First-principles data

DFT-r2SCAN run on NbNiCu intermetallic (P6/mmm) finished: average volume of niobium atoms by Bader partitioning = 13.7 Å³, average volume of nickel atoms by Bader partitioning = 12.8 Å³, average volume of copper atoms by Bader partitioning = 13.0 Å³
r2SCAN+U run on cerium thorium oxide Ce3Th3O11 (Pm) finished: average volume of cerium atoms by Bader partitioning = 17.8 Å³, average volume of thorium atoms by Bader partitioning = 17.3 Å³, average volume of oxygen atoms by Bader partitioning = 14.1 Å³
DFT-r2SCAN run on La3Co intermetallic (P63/mcm) finished: average volume of lanthanum atoms by Bader partitioning = 34.0 Å³, average volume of cobalt atoms by Bader partitioning = 23.3 Å³
r2SCAN+U run on Y2MgCoO6 (P21/c) finished: average volume of yttrium atoms by Bader partitioning = 11.9 Å³, average volume of magnesium atoms by Bader partitioning = 4.3 Å³, average volume of cobalt atoms by Bader partitioning = 6.5 Å³, average volume of oxygen atoms by Bader partitioning = 12.1 Å³
DFT-r2SCAN run on yttrium iridium zinc silicide Y2Ir3ZnSi4 (P-4m2) finished: average volume of yttrium atoms by Bader partitioning = 14.6 Å³, average volume of iridium atoms by Bader partitioning = 25.3 Å³, average volume of zinc atoms by Bader partitioning = 13.4 Å³, average volume of silicon atoms by Bader partitioning = 12.3 Å³
DFT-r2SCAN run on indium oxide In2O3 (R-3) finished: average volume of indium atoms by Bader partitioning = 12.4 Å³, average volume of oxygen atoms by Bader partitioning = 14.2 Å³
DFT-r2SCAN run on zirconium copper germanide ZrCu4Ge2 (P42/mnm) finished: average volume of zirconium atoms by Bader partitioning = 14.9 Å³, average volume of copper atoms by Bader partitioning = 12.4 Å³, average volume of germanium atoms by Bader partitioning = 17.4 Å³
DFT-r2SCAN run on hafnium niobium carbide Hf4NbC5 (R-3m) finished: average volume of hafnium atoms by Bader partitioning = 11.0 Å³, average volume of niobium atoms by Bader partitioning = 11.2 Å³, average volume of carbon atoms by Bader partitioning = 13.4 Å³
DFT-r2SCAN run on zirconium iron germanide Zr2FeGe2 (C2/m) finished: average volume of zirconium atoms by Bader partitioning = 15.6 Å³, average volume of iron atoms by Bader partitioning = 13.9 Å³, average volume of germanium atoms by Bader partitioning = 20.6 Å³
DFT-r2SCAN run on Mg2RhPt5 intermetallic (Pbam) finished: average volume of magnesium atoms by Bader partitioning = 4.9 Å³, average volume of rhodium atoms by Bader partitioning = 16.3 Å³, average volume of platinum atoms by Bader partitioning = 18.8 Å³
DFT-r2SCAN run on Cr5Rh6Pd intermetallic (Immm) finished: average volume of chromium atoms by Bader partitioning = 10.3 Å³, average volume of rhodium atoms by Bader partitioning = 16.3 Å³, average volume of palladium atoms by Bader partitioning = 15.1 Å³
r2SCAN+rVV10 run on BaSrBi intermetallic (F-43m) finished: average volume of barium atoms by Bader partitioning = 35.5 Å³, average volume of strontium atoms by Bader partitioning = 27.4 Å³, average volume of bismuth atoms by Bader partitioning = 71.8 Å³
DFT-r2SCAN run on bixbyite-type S3Tm2 finished: average volume of thulium atoms by Bader partitioning = 14.8 Å³, average volume of sulfur atoms by Bader partitioning = 30.7 Å³
r2SCAN+rVV10 run on F3N2Pd (C2/m) finished: average volume of palladium atoms by Bader partitioning = 12.1 Å³, average volume of nitrogen atoms by Bader partitioning = 14.1 Å³, average volume of fluorine atoms by Bader partitioning = 14.9 Å³
DFT-r2SCAN run on V2AlC (R-3m) finished: average volume of vanadium atoms by Bader partitioning = 10.5 Å³, average volume of aluminum atoms by Bader partitioning = 17.0 Å³, average volume of carbon atoms by Bader partitioning = 10.4 Å³
r2SCAN+rVV10 run on inverse perovskite AuK3O finished: average volume of potassium atoms by Bader partitioning = 22.1 Å³, average volume of gold atoms by Bader partitioning = 51.8 Å³, average volume of oxygen atoms by Bader partitioning = 20.7 Å³